DFT results

Within r²SCAN+U+rVV10, triclinic V3SeI7 [#1] is found to have a T_Curie of 62 K, a mean-field transition temperature T_MF of 138 K, a Curie–Weiss temperature of 136 K, a width of the magnon spectrum of 65 meV, a quadratic spin-wave dispersion coefficient of 52 meV Å² and an exchange stiffness constant A_ex of 0.35 pJ/m.